Computed values

aminated monoclinic HfO2(001), with 3.8 bridging NH2 and 3.8 bridging OH per nm², C atom (in C4F5; bonded to 2 C and F) of reacted hexafluorobutadiene (split into C4F5 (on O) and F (on Hf)), coverage 0.95 per nm² by PBEsol ΔSCF on r²SCAN+rVV10 geometries (remark: not checked against measurements; the surface is metastable, as it has a lower form; other products may be lower) -> core-level C 1s binding-energy shift (relative to C bonded to 2 C and F in gaseous C4F6) -2.34 eV
monoclinic ZrO2, complex of Ge substituting for Zr and Sr substituting for Zr, charge -1, spin 1/2, about C1 symmetry by HSE06 (remark: this charge is never the stable one) -> net spin on all the Ge atoms -0.01 electrons, net spin on all the O atoms 1.02 electrons, net spin on all the Sr atoms 0.01 electrons, net spin on all the Zr atoms -0.03 electrons
hydroxylated (101) face of α-cristobalite SiO2 with 4.9 OH nm⁻² present as single silanols, band of the symmetric C-H stretch of CH3 bonded to Si (3 modes per cell) at the reacting site before the step O-SiMe3* + BCl3 → O-BCl2* + SiMe3Cl (earlier: SiMe3(NMe2) binds at O-H and loses NMe2 as HNMe2), 1.6 nm² cell by PBEsol (remark: such values missed their lab check in r2SCAN+rVV10) -> harmonic wavenumber (intensity-weighted mean) 2945 cm-1
substitutional Cl at the O site in an amorphous HfO2 stack between TiN(001) electrodes, 2.4 Å from the electrode's outer plane at interface 1, at a site bonded to 2 Hf + 1 Ti, 8.6×10¹³ per cm² by r2SCAN (remark: one site in one model; includes a wider rearrangement of the stack; not checked against measurements) -> formation energy at the electrode's Fermi level (against Cl2 molecules and O2 molecules) 4.62 eV
1T-TiS2 monolayer, free-standing, with one top-side S point vacancy and one Y atom, where it lands from below by r²SCAN+rVV10 (remark: this method missed its lab check) -> height above the sheet's mid-plane -2.73 Å
a-InGaO (In:Ga = 1:2), Ga atom (bonded to 5 O; 2.66 Å from the defect) at interstitial H (charge +1; as a hydroxyl; nearest metals Ga at 2.3 Å, Ga at 2.7 Å, In at 2.7 Å, Ga at 2.8 Å and Ga at 2.9 Å) by r2SCAN (remark: not checked against measurements; a learned potential made the glass; includes a lasting rearrangement of the glass; without the cell's charged background, about 0.2 eV higher per unit of positive charge; with the core hole its sign may differ) -> initial-state Ga 1s binding-energy shift (relative to its element's mean in the defect-free film) 0.31 eV, initial-state Ga 1s binding-energy shift (relative to the same atom without the defect) -0.05 eV
hydroxylated cubic bixbyite In2O3(111) (3.4 bridging OH/nm²), In atom (in CH4InO; bonded to O and C, and to 2 O of the surface) of the adsorbed product of the step O-InMe2* + H2O → O-InMe(OH)* + CH4 (earlier: InMe3 binds at O-H and loses Me as CH4), coverage 0.56 per nm² by r²SCAN+rVV10 (remark: the product may have lower forms) -> bond length In-O 2.07 Å, bond length In-C 2.14 Å, shortest bond length In-O (to the surface) 2.07 Å, longest bond length In-O (to the surface) 2.15 Å, height above the adsorbate-free surface's top heavy atom 1.6 Å
clean GaAs(110), F atom (bonded to Ga of the surface) of reacted ClF3 (split into Cl (on As), F (on As) and 2 × F (on Ga)), coverage 0.74 per nm² by r²SCAN ΔSCF on r²SCAN+rVV10 geometries (remark: not checked against measurements; other products may be lower) -> core-level F 1s binding-energy shift (relative to F bonded to Cl in gaseous ClF3, a mean over 3 such atoms) -4.41 eV, initial-state part of the F 1s shift (relative to F bonded to Cl in gaseous ClF3, a mean over 3 such atoms) -2.58 eV, final-state (screening) part of the F 1s shift (relative to F bonded to Cl in gaseous ClF3, a mean over 3 such atoms) -1.83 eV
amorphous Si3N4 with areal densities of 4.3 × 10¹⁴ NH2/cm² and 4.3 × 10¹⁴ NH/cm², C atom (bonded to 3 H and N; C-N 1.46 Å) of intact adsorbed Hf(NMe2)4, coverage 0.86 per nm² by PBEsol ΔSCF on r²SCAN+rVV10 geometries (remark: not checked against measurements; one small patch, and a learned potential made the glass; the surface is metastable, as it has a lower form; a bond of the surface opens) -> core-level C 1s binding-energy shift (relative to C bonded to 3 H and N in gaseous Hf(NMe2)4, a mean over 8 such atoms) -1.71 eV
tetragonal Ru2Al3 in #139, B in an interstitial position, under 1 bar each of B2H6 and H2, if no compound forms by PBEsol on rescaled r²SCAN geometries (remark: not checked against measurements) -> log10 of the solubility in B atoms per host atom (100 °C) -6.0
trigonal Ni2Al3 in #164, Pd substituting for Al, the lowest of the inequivalent sites, rich limits set by the pure elements or spontaneous vacancies, ignoring other compounds by PBEsol on r²SCAN geometries (remark: not checked against measurements) -> solution energy (Ni-rich, Pd from bulk Pd) -0.22 eV, solution energy (Al-rich, Pd from bulk Pd) 0.82 eV
V_O near the HfO2/GaAs(001) interface (Ga-terminated GaAs), 4.4 Å into the amorphous HfO2 from interface 2, the lower cation-terminated (001) face of GaAs against HfO2, at a site bonded to 3 Hf by HISS (remark: one site in one model; a lower structure may be missing; the same calculation in HSE06 missed its lab check) -> effective correlation energy U (charge +1) 0.18 eV
gaseous Al(NH2)F2 by ωB97X-D3(BJ) -> dipole moment 2.55 D
wurtzite AlN, complex of Zr substituting for Al and a N interstitial, charge -1, spin 1/2, about C1 symmetry, nucleus: Al with 4 N at 1.76 to 1.91 Å, 3.36 Å from the atom with the most spin by PBEsol on HSE06 geometries (remark: this charge is never the stable one; the isotropic part lacks core polarization) -> isotropic ²⁷Al hyperfine coupling a -15.1 MHz, axial ²⁷Al hyperfine coupling b (A∥ = a + 2b) 1.51 MHz
amorphous Si40O70 (SiOₓ, x = 1.75), reaction Si-O + HCl → Si-Cl + H-O of one molecule with one Si-O bond, at one 1.65 Å bond picked for a low transition state, with the attacked Si bonded to 3 O and 1 Si, and the leaving O to 2 Si at an angle of 146° to the bond by r²SCAN on r²SCAN+rVV10 geometries (remark: the same calculation in r2SCAN+rVV10 missed its lab check on reaction energies; the glass is a bond-switching model) -> reaction energy (from the free gas and the empty glass, negative if favourable) 0.19 eV
tetragonal HfSiO4 in #141, interstitial In diffusion, path: the lowest for long-range travel along one line, charge +1 by HSE06 (remark: not checked against measurements) -> migration barrier 0.20 eV